Crystal	Space group	Case	Theory	Remark	Surface formation energy [J m-2]
tetragonal CaBe$_2$Ge$_2$(100) slab	P4/nmm	6.0 Å film	DFT-PBE	-	0.9
LiCoAs	P4/nmm	(001) surface, 6.1 Å film	PET-OMat-S (machine-learned potential)	-	0.3
orthorhombic PtSi	Pnma	(001) surface, 14.9 Å film	DFT-PBE	-	1.4
trigonal AgCu$_2$(11$\bar{2}$0) slab	P$\bar{3}$m1	5.4 Å film	DFT-PBEsol	-	1.4
tetragonal HgCd$_2$SeTe$_2$(100) slab	I$\bar{4}$m2	9.2 Å film	revPBE+D3	doubtful: it includes the strain energy of another functional's geometry	0.3
MgCd2SeTe2	P3m1	(11-20) surface, 9.1 Å film	WC	doubtful: it includes the strain energy of another functional's geometry	0.3
trigonal Cd$_2$SeTe(11$\bar{2}$0) slab	P3m1	9.1 Å film	MS2	doubtful: it includes the strain energy of another functional's geometry	0.2
trigonal CdZnS$_2$(11$\bar{2}$0) slab	P3m1	3.9 Å film	WC	-	0.4
LuN	Fm-3m	(001) surface, 11.9 Å film	DFT-PBE	-	1.2
fluorite-type CoSi2	Fm-3m	(111) surface, 15.3 Å film	DFT-PBEsol	-	1.7
rhombohedral GeSnC$_2$(11$\bar{2}$0) slab	R3m	6.8 Å film	PET-OMat-S (machine-learned potential)	-	0.7
BaSn	Cmcm	(001) surface, 9.5 Å film	PET-OMat-S (machine-learned potential)	-	0.5
rock-salt CsCl	Fm-3m	(001) surface, 3.4 Å film	PBEsol+D3(BJ)	-	0.2
antifluorite dimagnesium stannide(110) slab	-	9.5 Å film	PBE+D3(BJ)	doubtful: it includes the strain energy of another functional's geometry	0.8
trigonal Mo$_2$Co$_2$NiSi$_4$(11$\bar{2}$0) slab	P3m1	7.5 Å film	PET-OMat-S (machine-learned potential)	-	1.8
orthorhombic LiBC$_5$(010) slab	Amm2	11.5 Å film	PBEsol+D3	doubtful: it includes the strain energy of another functional's geometry	3.8